{"compound": "MoCr4Pt", "space_group": "No. 216", "method": "DFT-r2SCAN", "volume-normalised absorption cross-section of a small spherical particle in water over 400–700 nm [μm²/μm³]": 8.1, "volume-normalised absorption cross-section of a small spherical particle in water over 700–1350 nm [μm²/μm³]": 2.8}
{"compound": "Y4RhAu3", "space_group": "No. 123", "method": "DFT-r2SCAN", "volume-normalised absorption cross-section of a small spherical particle in water over 400–700 nm [μm²/μm³]": 29, "volume-normalised absorption cross-section of a small spherical particle in water over 700–1350 nm [μm²/μm³]": 6.5}
{"compound": "SrTeSe2", "space_group": "Pm", "method": "r2SCAN+rVV10", "volume-normalised absorption cross-section of a small spherical particle in water over 400–700 nm [μm²/μm³]": 25, "volume-normalised absorption cross-section of a small spherical particle in water over 700–1350 nm [μm²/μm³]": 7.0}
{"compound": "Ni2CuBi4", "space_group": "No. 63", "method": "r2SCAN+rVV10", "volume-normalised absorption cross-section of a small spherical particle in water over 400–700 nm [μm²/μm³]": 13, "volume-normalised absorption cross-section of a small spherical particle in water over 700–1350 nm [μm²/μm³]": 4.8}
{"compound": "Hf3Ir2Ga3", "space_group": "No. 189", "method": "DFT-r2SCAN", "volume-normalised absorption cross-section of a small spherical particle in water over 400–700 nm [μm²/μm³]": 14, "volume-normalised absorption cross-section of a small spherical particle in water over 700–1350 nm [μm²/μm³]": 3.8}
{"compound": "Ca8Au2N3", "space_group": "No. 12", "method": "DFT-r2SCAN", "volume-normalised absorption cross-section of a small spherical particle in water over 400–700 nm [μm²/μm³]": 15, "volume-normalised absorption cross-section of a small spherical particle in water over 700–1350 nm [μm²/μm³]": 21}
{"compound": "Ni3In2Te2", "space_group": "No. 166", "method": "DFT-r2SCAN", "volume-normalised absorption cross-section of a small spherical particle in water over 400–700 nm [μm²/μm³]": 14, "volume-normalised absorption cross-section of a small spherical particle in water over 700–1350 nm [μm²/μm³]": 6.0}
{"compound": "Y3Cu2In3", "space_group": "No. 189", "method": "DFT-r2SCAN", "volume-normalised absorption cross-section of a small spherical particle in water over 400–700 nm [μm²/μm³]": 19, "volume-normalised absorption cross-section of a small spherical particle in water over 700–1350 nm [μm²/μm³]": 4.8}
{"compound": "BaYIn", "space_group": "No. 129", "method": "DFT-r2SCAN", "volume-normalised absorption cross-section of a small spherical particle in water over 400–700 nm [μm²/μm³]": 20, "volume-normalised absorption cross-section of a small spherical particle in water over 700–1350 nm [μm²/μm³]": 5.6}
{"compound": "SrNi4Ga6", "space_group": "No. 187", "method": "DFT-r2SCAN", "volume-normalised absorption cross-section of a small spherical particle in water over 400–700 nm [μm²/μm³]": 20, "volume-normalised absorption cross-section of a small spherical particle in water over 700–1350 nm [μm²/μm³]": 3.9}
{"compound": "Sr2Pt4SnSb3", "space_group": "No. 115", "method": "DFT-r2SCAN", "volume-normalised absorption cross-section of a small spherical particle in water over 400–700 nm [μm²/μm³]": 26, "volume-normalised absorption cross-section of a small spherical particle in water over 700–1350 nm [μm²/μm³]": 7.4}
{"compound": "BaPd2In9", "space_group": "No. 191", "method": "DFT-r2SCAN", "volume-normalised absorption cross-section of a small spherical particle in water over 400–700 nm [μm²/μm³]": 12, "volume-normalised absorption cross-section of a small spherical particle in water over 700–1350 nm [μm²/μm³]": 2.5}
{"compound": "RbCr3F9", "space_group": "No. 191", "method": "r2SCAN+U", "volume-normalised absorption cross-section of a small spherical particle in water over 400–700 nm [μm²/μm³]": 1.0, "volume-normalised absorption cross-section of a small spherical particle in water over 700–1350 nm [μm²/μm³]": 23}
{"compound": "Y6GaS4", "space_group": "No. 63", "method": "DFT-r2SCAN", "volume-normalised absorption cross-section of a small spherical particle in water over 400–700 nm [μm²/μm³]": 33, "volume-normalised absorption cross-section of a small spherical particle in water over 700–1350 nm [μm²/μm³]": 7.9}
{"compound": "Sr2Ag3In", "space_group": "No. 8", "method": "DFT-r2SCAN", "volume-normalised absorption cross-section of a small spherical particle in water over 400–700 nm [μm²/μm³]": 30, "volume-normalised absorption cross-section of a small spherical particle in water over 700–1350 nm [μm²/μm³]": 5.6}
{"compound": "Hf2ZnAs", "space_group": "No. 11", "method": "DFT-r2SCAN", "volume-normalised absorption cross-section of a small spherical particle in water over 400–700 nm [μm²/μm³]": 13, "volume-normalised absorption cross-section of a small spherical particle in water over 700–1350 nm [μm²/μm³]": 6.1}